{"compound": "ordered CaAuP0.5Sb0.5", "space_group": "P3m1", "system": "(11-20) slab, 6.7-Å-thick slab", "method": "r2SCAN", "calculated electronic band gap [eV]": 1.2}
{"compound": "LaPdAuGe2 (lanthanum palladium gold germanide)", "space_group": "P4/nmm", "method": "BLYP", "DOS within ~0.2 eV of EF [states/eV per atom]": 0.426}
{"compound": "ZrTiMoCu", "space_group": "F-43m", "system": "Mg substituting for Ti, 1 in 8", "method": "r2SCAN", "unit-cell edge length a [Å]": 6.409, "mean dopant-site bond length (CN = 8) [Å]": 2.834, "change in cell volume per atom [%]": 0.214}
{"compound": "lithium chloride", "space_group": "P4_2/mnm", "observed": "LiCl (Fm-3m): density = 2.1 g/cm³ (given as relative density)", "method": "HSE06", "unit-cell edge length a [Å]": 6.609, "c [Å]": 3.929, "crystallographic density Dx [g/cm3]": 1.640, "mean NN distance [Å]": 2.354, "separation of the closest pair of atoms [Å]": 2.354}
{"compound": "Mn-Pd-Al compound MnPdAl2", "space_group": "P4/mmm", "method": "optB86b-vdW+SOC", "DOS within ~0.2 eV of EF [states/eV per atom]": 0.452, "maximum local spin moment [μ_B]": 2.045, "largest magnitude of the atomic orbital moment μL [μ_B]": 0.023}
{"compound": "PtCaSiGe2", "space_group": "I4mm", "method": "r2SCAN+SOC", "remark": "doubtful: it includes the strain energy of another functional's geometry", "formation energy from the elements [eV per atom]": -0.6}
{"compound": "nickel tungstate", "space_group": "P2/c", "system": "(110) slab, 3.5-Å-thick slab", "method": "r2SCAN", "remark": "not the ground state; doubtful: this method may have relaxed the cell to another structure than the given one", "maximum local spin moment [μ_B]": 1.582}
{"compound": "Ta2Si", "space_group": "I4/mcm", "system": "Cd substituting for Si, 1 in 8", "method": "PBEsol", "energy of substitution [eV]": 3.6}
{"compound": "CaMnCl4 (calcium manganese chloride)", "space_group": "P2/m", "method": "HSE06", "calculated electronic band gap [eV]": 5.0}
{"compound": "Ru2CaCP", "space_group": "Cmcm", "system": "(100) slab, 7.5-Å-thick slab", "method": "PBEsol", "DOS within ~0.2 eV of EF [states/eV per atom]": 0.539}
{"compound": "CsGeO6I", "space_group": "P312", "system": "neutral H interstitial, 27-atom cell", "method": "PBEsol", "calculated electronic gap between occupied and empty levels [eV]": 0.184}
{"compound": "MoSSe", "space_group": "Pnnm", "method": "r2SCAN+D3(BJ)", "optical transition energy (median) [eV]": 3.931}
{"compound": "La8Al2Ge (lanthanum aluminum germanide)", "space_group": "C2/m", "system": "(100) slab, 8.8-Å-thick slab", "method": "HSE06", "DOS within ~0.2 eV of EF [states/eV per atom]": 0.771}
{"compound": "Mg2CdZnO4", "space_group": "Cm", "system": "neutral H interstitial, 32-atom cell, from the pure elements", "method": "LDA", "remark": "doubtful: it includes the strain energy of another functional's geometry", "ΔEf [eV]": 0.4}
{"compound": "Mg-Au-Bi compound Mg2Au3Bi", "space_group": "P4/mmm", "system": "(101) slab, 6.3-Å-thick slab", "method": "HSE06", "remark": "doubtful: it includes the strain energy of another functional's geometry", "E_surf [J/m2]": 0.9}
{"compound": "Pt2AuAg3", "space_group": "P-3m1", "method": "PET-OMat-S (machine-learned potential)", "remark": "without LO-TO splitting", "highest phonon wavenumber at q = 0 (without LO–TO splitting) [1/cm]": 182}